Simulation summary

Pd6Ge2Bi in P-62m, (11-22) surface
functional: RPBE
H adsorption energy (RPBE): -0.36 eV

Na3Ba4AgTe3SeF4 in Cm, (11-2) surface
functional: r2SCAN+rVV10
surface energy γ: 0.6 J/m2

orthorhombic ZrZnAsN in Pmmn, orthorhombic
functional: r²SCAN
volume per atom: 18 Å3/atom

orthorhombic molybdenum nitride MoN in Pnma, orthorhombic, (011) surface, slab: large
functional: r²SCAN
DFT-r2SCAN CO adsorption energy: -1.25 eV

rhombohedral aluminum titanium telluride Al₂TiTe₄ in R3m, rhombohedral, (0001) surface
functional: r2SCAN+rVV10
surface energy γ: 0.1 J/m2

NaSr5GeSe5 in P-42m
functional: HSE06
theoretical bandgap: 0.3 eV

orthorhombic calcium magnesium telluride CaMg₂Te₃ in Pnnm, orthorhombic
functional: HSE06
theoretical Eg^dir: 2.71 eV

Pb3Bi4Te6 in R-3m
functional: r2SCAN+rVV10
E_f: -0.3 eV atom⁻¹

orthorhombic gallium titanium vanadium oxide GaTi₂VO₈ in Cmce, orthorhombic
functional: an optimally tuned hybrid with spin-orbit coupling
theoretical bandgap: 2.7 eV

orthorhombic W₃SeS₅ in Cmc2₁, orthorhombic
functional: the study of doping limits (r2SCAN+rVV10, against HSE06's band edges)
p-type doping limit relative to the valence band maximum: -2.01 eV
n-type Fermi-level pinning position below the conduction band edge: -1.08 eV

monoclinic copper hafnium iodide Cu₂HfI₆ in P2₁/c, monoclinic, point defect Va_{I}
functional: the study of a defect in HSE06 (with r2SCAN+rVV10's lattice and size correction)
depth of the defect donor level from the conduction band edge (HSE06 hybrid functional): 0.66 eV
EA − E_VBM of the defect (HSE06): 2.56 eV
ΔE between deepest V_I level and nearest band edge (HSE06): 0.66 eV

SrLaPt6P2 in P-4m2
functional: r²SCAN
total magnetic moment per atom: 0.0 μ_B/atom

BaSr2RhBO2N in P4/nmm
functional: r2SCAN+rVV10
E_f: -1.9 eV atom⁻¹

BaTi6O13 in P-1
functional: r²SCAN
calculated density: 4.56 g cm⁻³
signed distance to the hull of all other phases (positive above): 1 meV atom⁻¹
cohesive energy Ec: 6.72 eV atom⁻¹

Ca15Zn4BeO20 in P1
functional: r2SCANh
volume per atom: 13 Å3/atom

orthorhombic CdSiP₂ in Pna2₁, orthorhombic, (100) surface
functional: r2SCAN+rVV10
surface energy γ: 0.8 J/m2

tetragonal Sr₃MgGeTe₂ in P4/nmm, tetragonal
functional: r2SCAN+rVV10
shear modulus: 25 GPa
tensile modulus: 62 GPa

monoclinic hafnium titanium oxide Hf₂TiO₆ in P2₁/c, monoclinic
functional: r²SCAN
shear modulus: 84 GPa
tensile modulus: 216 GPa

rhombohedral rubidium lithium copper antimonide Rb₃Li₂CuSb₂ in R-3m, rhombohedral
functional: r2SCAN+rVV10
volume per atom: 30 Å3/atom

monoclinic sodium cerium oxide Na₂CeO₃ in C2/c, monoclinic
functional: r²SCAN
calculated density: 4.55 g cm⁻³
signed distance to the hull of all other phases (positive above): -75 meV atom⁻¹
cohesive energy Ec: 5.11 eV atom⁻¹

orthorhombic intermetallic Th₂Hf₃ in Pbcm, orthorhombic
functional: r²SCAN
total magnetic moment per atom: 0.0 μ_B/atom

PaRu2In in Fm-3m, (331) surface
functional: r2SCAN+rVV10
surface energy γ: 1.5 J/m2

Hf3PtSb7 in Pnma
functional: r²SCAN
shear modulus: 55 GPa
tensile modulus: 139 GPa

trigonal CuNi₂GeTe₈ in P-3m1, trigonal
functional: r2SCAN+rVV10
volume per atom: 24 Å3/atom